DFT results

| crystal | system | functional | remark | initial-state chemical shift of the Zn 1s binding energy from its mean in the defect-free film [eV] | defect-induced initial-state shift in the Zn 1s binding energy of the same atom [eV] |
|---|---|---|---|---|---|
| amorphous In-Zn-O with In:Zn = 1:1 | Zn atom (bonded to 4 O; 2.91 Å from the defect) at an O vacancy holding one H (charge +1; as H on metal; the missing O was bonded to 1 In and 3 Zn; nearest metals Zn at 1.9 Å, In at 1.9 Å, Zn at 2.1 Å, Zn at 2.6 Å and Zn at 3.3 Å) | DFT-r2SCAN | not checked against measurements; a learned potential made the glass; without the cell's charged background, about 0.2 eV higher per unit of positive charge; with the core hole its sign may differ | 0.18 | -0.05 |
| amorphous In-Ga-Zn oxide (In:Ga:Zn = 10:1:1) | Zn atom (bonded to 4 O; 3.38 Å from the defect) at an O vacancy (charge +2; the missing O was bonded to 3 In; nearest metals In at 2.4 Å, In at 2.6 Å, In at 2.9 Å, In at 2.9 Å and Zn at 3.2 Å) | DFT-r2SCAN | not checked against measurements; a learned potential made the glass; without the cell's charged background, about 0.2 eV higher per unit of positive charge; with the core hole its sign may differ | 0.08 | -0.18 |
| amorphous In-Ga-Zn oxide (In:Ga:Zn = 1:1:2) | Zn atom (bonded to 5 O; 2.86 Å from the defect) at an O vacancy holding two H (charge 0; as two H on metals; the missing O was bonded to 2 In and 2 Zn; nearest metals Zn at 1.8 Å, In at 2.2 Å, In at 2.4 Å, Zn at 3.0 Å and Ga at 3.4 Å) | DFT-r2SCAN | not checked against measurements; a learned potential made the glass; with the core hole its sign may differ | -0.21 | 0.05 |
| amorphous Ga-Zn-O with Ga:Zn = 1:5 | Zn atom (bonded to 3 O; to 4 O without the defect; 1.73 Å from the defect) at an O vacancy (charge 0; the missing O was bonded to 4 Zn; nearest metals Zn at 1.6 Å, Zn at 1.7 Å, Zn at 1.7 Å, Zn at 1.9 Å and Zn at 3.7 Å) | DFT-r2SCAN | not checked against measurements; a learned potential made the glass; with the core hole its sign may differ | 1.05 | 0.88 |
| low-density non-crystalline InGaZnO4 (mass density 4.75 g/cm³) | Zn atom (bonded to 3 O; to 4 O without the defect; 3.26 Å from the defect) at an O vacancy holding two H (charge +2; as one H on metal and a hydroxyl; the missing O was bonded to 2 In and 1 Zn; nearest metals In at 2.0 Å, Zn at 2.5 Å, Zn at 2.8 Å, Zn at 3.7 Å and Ga at 4.0 Å) | DFT-r2SCAN | not checked against measurements; a learned potential made the glass; includes a lasting rearrangement of the glass; without the cell's charged background, about 0.2 eV higher per unit of positive charge; with the core hole its sign may differ | 0.77 | 1.05 |
| amorphous In-Ga-Zn-O (In:Ga:Zn = 5:1:6) | Zn atom (bonded to 4 O; 3.40 Å from the defect) at an O vacancy holding two H (charge +2; as one H on metal and a hydroxyl; the missing O was bonded to 3 In; nearest metals In at 2.0 Å, In at 2.3 Å, In at 2.6 Å, In at 2.9 Å and In at 3.3 Å) | DFT-r2SCAN | not checked against measurements; a learned potential made the glass; without the cell's charged background, about 0.2 eV higher per unit of positive charge; with the core hole its sign may differ | 0.14 | -0.04 |
| amorphous In-Ga-Zn-O (In:Ga:Zn = 1:3:2) | Zn atom (bonded to 5 O; 2.28 Å from the defect) at an O vacancy holding one H (charge -1; as H on metal; the missing O was bonded to 2 In, 1 Ga and 1 Zn; nearest metals In at 2.0 Å, In at 2.2 Å, Ga at 2.2 Å, Zn at 2.3 Å and Ga at 3.5 Å) | DFT-r2SCAN | not checked against measurements; a learned potential made the glass; metals trap two of the electrons, and in HSE06 such forms are almost never as stable as charge +1; without the cell's charged background, about 0.2 eV higher per unit of positive charge; with the core hole its sign may differ | -0.11 | -0.05 |
| amorphous In-Zn-O with In:Zn = 1:5 | Zn atom (bonded to 4 O; 3.19 Å from the defect) at interstitial H (charge -1; as H on metal; nearest metals Zn at 1.7 Å, Zn at 1.9 Å, Zn at 2.3 Å, Zn at 2.6 Å and Zn at 3.1 Å) | DFT-r2SCAN | not checked against measurements; a learned potential made the glass; usually not the lowest form at this charge; without the cell's charged background, about 0.2 eV higher per unit of positive charge; with the core hole its sign may differ | 0.10 | 0.02 |